Task: estimate the r2SCAN with spin–orbit coupling result for CdClF in R3̄m, rhombohedral.
Answer: r2SCAN-calculated gap including spin-orbit effects 3.66 eV

Task: estimate the r2SCAN with spin–orbit coupling result for Ca₂ZnWN₄ in Pmn2₁, orthorhombic.
Answer: r2SCAN-calculated gap including spin-orbit effects 2.64 eV

Task: estimate the r2SCAN with spin–orbit coupling result for PbSn₃S₄ in Pm, monoclinic.
Answer: r2SCAN-calculated gap including spin-orbit effects 0.49 eV

Q: What does r2SCAN with spin–orbit coupling give for SbS8Cl3 in P-1?
A: The r2SCAN-calculated gap including spin-orbit effects is 2.74 eV.